compound & symmetry & system & theory & remark & result \\
\hline
HfGeO4 & I41/a & neutral O vacancy, O-rich & r²SCAN & - & formation energy before relaxation 5.40 eV; net magnetic moment change Δμ 0.0 Bohr magnetons \\
BiGa2Al(BO3)4 & C2 & neutral Al vacancy, Al-rich & r²SCAN & - & formation energy before relaxation 14.97 eV; net magnetic moment change Δμ 1 Bohr magnetons \\
CaNi2P2 & I4/mmm & neutral Ca vacancy, Ca-rich & r²SCAN & - & formation energy before relaxation 3.40 eV; net magnetic moment change Δμ 0.0 Bohr magnetons \\
orthorhombic inverse perovskite Ca3GeO & Pnma, #62 & neutral calcium vacancy, 8d (0.24, 0.02, 0.74), Ca-rich chemical potentials & r²SCAN & - & formation energy before relaxation 2.93 eV; net magnetic moment change Δμ 0.0 Bohr magnetons \\
Ge2TeS & P21/m, #11 & neutral sulfur vacancy, sulfur chemical potential at its upper limit & r²SCAN & Another defect let the crystal relax to a form that is 6 meV per atom lower, so the crystal is unstable at 0 K & formation energy before relaxation 2.31 eV; net magnetic moment change Δμ 0.0 Bohr magnetons \\
BaN2 (barium pernitride) & C2/c, #15 & neutral barium vacancy, barium chemical potential at its upper limit & r²SCAN & - & formation energy before relaxation 3.51 eV; net magnetic moment change Δμ 0.3 Bohr magnetons \\
InO (indium monoxide) & I4/mmm, #139 & neutral indium vacancy, indium chemical potential at its upper limit & r²SCAN & - & formation energy before relaxation 6.89 eV; net magnetic moment change Δμ 1 Bohr magnetons \\
Al3Ni5 & Cmmm, #65 & neutral nickel vacancy, 4h site at (0.28, 0, 0.5), Ni-rich conditions & r²SCAN & - & formation energy before relaxation 1.73 eV; net magnetic moment change Δμ 0.0 Bohr magnetons \\
CdAl4P4Se & R3m & neutral Cd vacancy, Cd-rich & r²SCAN & - & formation energy before relaxation 3.26 eV \\
δ-Y2S3 & P21/m & neutral Y vacancy, site 2e at 0.01 0.25 0.1, Y-rich & r²SCAN & - & formation energy before relaxation 9.96 eV \\
SnGe2Si & I-42d, #122 & neutral silicon vacancy, silicon chemical potential at its upper limit & r²SCAN & - & formation energy before relaxation 3.26 eV; net magnetic moment change Δμ 0.0 Bohr magnetons \\
Y2Si3O3N4 & P-421m & neutral O vacancy, site 2c at 0 0.5 0.82, O-rich & r²SCAN & - & formation energy before relaxation 6.37 eV; net magnetic moment change Δμ 0.0 Bohr magnetons \\